3C-SiC [F-43m], B migration by the interstitial mechanism, path: the lowest for long-range travel, charge +3 | DFT-PBEsol (remark: not checked against measurements) | migration energy ΔEm 2.83 eV | volume of migration, defined as +∂Em/∂p 4.3 Å3 | lowest slope of migration energy vs. tensile biaxial strain in the (001) plane among hop orientations -95 meV/% | biaxial strain sensitivity of the activation energy for migration, (001) plane, tension positive, signed maximum over orientations -63 meV/% | (∂Em/∂ε)_min over orientations, uniaxial stress along [110], tension positive -140 meV/% | (∂Em/∂ε)_max over orientations, uniaxial stress along [110], tension positive 40 meV/%
fluorinated β-Ga2O3(010), with 11.6 F per nm², ligand transfer F* + Al(CH3)3 → CH3* + AlF(CH3)2, which hands CH3 to a top Ga atom (originally bonded to 3 F and 2 O), 1.37 nm² cell | RPBE//r2SCAN+rVV10 (remark: not checked against measurements; a ligand has nearly transferred in the adsorbed state; the surface is metastable, as it has a lower form) | binding energy of the reactant on the surface before reaction (negative if bound) -1.32 eV